DFT results

aminated monoclinic HfO2(001), with 3.8 bridging NH2 and 3.8 bridging OH per nm², then modified (added HCl: 5.7 per nm²), recoil ejection of NH4 from the surface, kick along the outward normal to the group NH4 as a whole, which has no covalent bonds to the surface and whose N lies 0.54 Å below the highest atom, 1.06 nm² cell at 0 K, one trajectory after a recoil of 1.122 eV, the departing fragment being the kicked atoms with any ligands that hung on them, less any that have broken away; r2SCAN molecular dynamics (remark: may be off, as the trajectory didn't conserve energy well); greatest force pulling the departing fragment back 0.79 eV/Å; rise of the departing fragment at the greatest force 3.76 Å
fluorinated α-Al2O3(0001), with 15.3 bridging F per nm², then modified (O replaced by 2 F: 2.9 per nm²), recoil ejection of AlF from the surface, kick along the outward normal to the group AlF as a whole, which has 5 Al-F bonds to the surface and whose Al lies 1.35 Å below the highest atom, 1.37 nm² cell at 0 K, one trajectory after a recoil of 6.767 eV, the departing fragment being the kicked atoms with any ligands that hung on them, less any that have broken away; r2SCAN molecular dynamics (remark: may be off, as the trajectory didn't conserve energy well); greatest force pulling the departing fragment back 4.83 eV/Å; rise of the departing fragment at the greatest force 1.15 Å